A complex of N at the O position and La at the Zr position (N_O–La_Zr) in m-zirconium(IV) oxide (charge +3, spin 1/2, on the O site with 3 Zr at a mean 2.09 Å, about C1 symmetry, nucleus: Zr with 7 O at 2.04 to 2.31 Å, 3.08 Å from the atom with the most spin) was studied in HSE06 (remark: the isotropic part is numerically unsure by about 3 MHz; the isotropic part lacks core polarization), where its isotropic ⁹¹Zr hyperfine coupling a equals -15.4 MHz.
Sr at the Hf position (Sr_Hf) in ordered Hf0.5Zr0.5O2 [Pc, No. 7] (polar orthorhombic phase, Hf and Zr in alternate (001) planes, charge -1, spin 1/2, about C1 symmetry, nucleus: Zr with 7 O at 2.03 to 2.29 Å, 4.01 Å from the atom with the most spin) was studied in DD-PBE0 on HSE06 geometries (remark: this charge is never the stable one; the isotropic part is numerically unsure by about 3 MHz; the isotropic part lacks core polarization), where its isotropic ⁹¹Zr hyperfine coupling a equals -15.8 MHz.